Computed values

Calculations on interstitial Co in monoclinic HfO2 (space group P21/c) (charge +1, spin 1, about Ci symmetry, nucleus: O with 4 Hf at 2.16 to 2.26 Å, 3.1 Å from the atom with the most spin, mean of 2 alike) with r²SCAN on HSE06 geometries yield an oxygen-17 quadrupole coupling constant (QCC) of -0.56 MHz and a local spin population from Voronoi analysis of -0.003 electrons.

With r²SCAN on HSE06 geometries, we obtain for C on O's site next to C on O's site in α-quartz SiO2 (space group P3221) (charge +1, spin 1/2, about C1 symmetry, nucleus: O with 2 Si at 1.59 to 1.62 Å, 3.78 Å from the atom with the most spin) (remark: this charge is never the stable one) an oxygen-17 quadrupole coupling constant (QCC) of -5.10 MHz and a local spin population from Voronoi analysis of 0.013 electrons.

Calculations on Na at the In position in bixbyite In2O3 (space group Ia-3, #206) (charge -1, spin 1/2, on the In site with 6 O at a mean 2.18 Å, about C1 symmetry, nucleus: O with 3 In at 2.16 to 2.40 Å and 1 Na at 2.48 Å, with the most spin) with r²SCAN on HSE06 geometries (remark: this charge is never the stable one) yield an oxygen-17 quadrupole coupling constant (QCC) of -11.8 MHz and a local spin population from Voronoi analysis of 0.712 electrons.

Calculations on the complex formed by Al at the Zn position and N at the O position in ZnGaInO4 (space group P2/m, #10) (Ga and Zn ordered in rows, charge +1, spin 1/2, on the O site with 2 Ga and 2 Zn at a mean 2.03 Å, about Cs symmetry, nucleus: O with 2 Ga at 1.92 Å, 1 Zn at 2.03 Å and 1 Al at 2.22 Å, 2.79 Å from the atom with the most spin) with r²SCAN on HSE06 geometries yield an oxygen-17 quadrupole coupling constant (QCC) of 3.78 MHz and a local spin population from Voronoi analysis of 0.026 electrons.